amorphous mixed oxide of indium, gallium and zinc in the atomic proportions 5:1:3, O atom (bonded to 2 In and 1 Zn; 3.80 Å from the defect) at an O vacancy holding two H (charge 0; as two H on metals; the missing O was bonded to 3 In and 1 Zn; nearest metals In at 1.9 Å, In at 2.5 Å, In at 2.5 Å, Zn at 2.6 Å and In at 3.6 Å) by DFT-r2SCAN (remark: not checked against measurements; a learned potential made the glass; with the core hole its sign may differ) → initial-state O 1s core-level binding energy shift relative to the O average in the defect-free film -0.54 eV, defect-induced initial-state shift in the O 1s binding energy of the same atom 0.03 eV
SrMg2Pd (Cmcm), r2SCAN-optimized geometry with lattice parameters a < c < b by DFT-HSE06 → Sharvin conductance per unit area through the (111) plane 0.504 ×10¹⁵ S/m²
tantalum nitride (P-6m2), WC-type structure, in hydrostatic tension by RPBE (remark: past the first instability in r2SCAN) → hydrostatic tensile stress at a mean linear strain of 12% 51.2 GPa, hydrostatic tensile stress at a mean linear strain of 14% 52.3 GPa, hydrostatic tensile stress at a mean linear strain of 16% 52.4 GPa, hydrostatic tensile stress at a mean linear strain of 18% 51.8 GPa, hydrostatic tensile stress at a mean linear strain of 20% 50.6 GPa
clean monoclinic ZrO2(-111) surface, surface Zr atom (bonded to 6 O, and to O of the adsorbate; 1.3 Å below the adsorbate-free surface's top heavy atom; one of 2 alike) beside reacted acetic acid (split into C2H3O2 (on Zr) and H (on O)), at a coverage of 0.75/nm² by HSE06 ΔSCF on r2SCAN+rVV10 geometries (remark: its lab check passed, but had no case like this; its calibration, in a metal, may not carry over; other products may be lower; less sure for a transition metal in a compound) → Zr 3d5/2 core-electron binding energy (CEBE) from the adsorbate-free substrate's vacuum level on a scale anchored to one measured line 186.87 eV